Formula & System & Functional & Remark & Formation energy per atom relative to the bulk metal [eV] & Cluster binding energy per atom with respect to atoms in vacuum (> 0 if bound) [eV] & E_3 + E_2 − EN (adsorbed clusters, N the total number of atoms) [eV] \\
\hline
m-ZrO₂(1̄11)-supported Mo_5 cluster (bare support) & lowest-lying isomer found, unreacted with the support & rev-vdW-DF2 & the same calculation in r2SCAN+rVV10 missed its lab check & 2.32 & 4.44 & 2.98 \\